Simulation summary

Calculations on wurtzite MgTe with r2SCAN yield a density of 3.73 g/cm³, an energy above competing phases of -526 meV/atom and a cohesive energy of 3.05 eV/atom. Measurements on it find a density of 3.85 g/cm³ (wurtzite). Measurements on MgTe (phase not stated) find a cohesive energy of 132 kcal/mol, or 2.86 eV per atom (four-coordinate structure). With r2SCAN, we obtain for iota-phase Ce₇O₁₂ a density of 6.57 g/cm³, an energy above competing phases of -22 meV/atom, a cohesive energy of 7.01 eV/atom and a states at Fermi level of 1.57 per eV per atom. With r²SCAN+rVV10, we obtain for LiMn₂I₆ [C2/m, No. 12] a density of 4.95 g/cm³, an energy above competing phases of 45 meV/atom, a cohesive energy of 2.72 eV/atom and a states at Fermi level of 0.48 per eV per atom. With r²SCAN+rVV10, we obtain for Cs₂Si₂Se₅ [C2/c, No. 15] a density of 3.92 g/cm³, an energy above competing phases of -42 meV/atom and a cohesive energy of 3.75 eV/atom. Calculations on NaHg2O2I [P6222] with r²SCAN+rVV10 yield a density of 7.62 g/cm³, an energy above competing phases of -36 meV/atom and a cohesive energy of 2.47 eV/atom. With r²SCAN+rVV10, we obtain for Hg₂CdSeS₂ [Imm2, No. 44] a density of 6.86 g/cm³, an energy above competing phases of 44 meV/atom and a cohesive energy of 2.31 eV/atom. Calculations on LaMoO₄ [P2₁/c, No. 14] with r2SCAN yield a density of 6.18 g/cm³, an energy above competing phases of 75 meV/atom and a cohesive energy of 6.33 eV/atom. With r2SCAN, we obtain for V16CuGa7C8 [P-6m2] (no spin) a density of 6.46 g/cm³, a cohesive energy of 5.54 eV/atom and a states at Fermi level of 0.539 per eV per atom. With r2SCAN, we obtain for PbTi₂O₆ [Pbcn, No. 60] a density of 6.54 g/cm³, an energy above competing phases of 13 meV/atom and a cohesive energy of 5.77 eV/atom. With r2SCAN, we obtain for BaNi₄TlAs₄ [Cmmm, No. 65] a density of 7.31 g/cm³, an energy above competing phases of 13 meV/atom, a cohesive energy of 3.91 eV/atom and a states at Fermi level of 0.61 per eV per atom. With r²SCAN+rVV10, we obtain for CuPtSbS₂ [Pnma, No. 62] a density of 7.65 g/cm³, an energy above competing phases of 87 meV/atom, a cohesive energy of 4.21 eV/atom and a states at Fermi level of 0.20 per eV per atom. With r²SCAN+rVV10, we obtain for Y₄TeS₂ [Cmcm, No. 63] a density of 5.31 g/cm³, an energy above competing phases of 52 meV/atom, a cohesive energy of 5.46 eV/atom and a states at Fermi level of 0.51 per eV per atom. Calculations on CuZn2GaTe4 [I-4] with r²SCAN+rVV10 yield a density of 5.85 g/cm³ and a cohesive energy of 2.99 eV/atom. Calculations on full-Heusler Ru₂VGe with r²SCAN+rVV10 yield a density of 10.18 g/cm³, an energy above competing phases of -80 meV/atom, a cohesive energy of 6.01 eV/atom and a states at Fermi level of 0.65 per eV per atom. Calculations on Ti₂VO₅ [Cmcm, No. 63] with r²SCAN+U yield a density of 4.06 g/cm³, an energy above competing phases of 35 meV/atom and a states at Fermi level of 0.18 per eV per atom. With r2SCAN, we obtain for InGaSnO₅ [P2/m, No. 10] a density of 6.20 g/cm³, an energy above competing phases of 15 meV/atom and a cohesive energy of 4.76 eV/atom.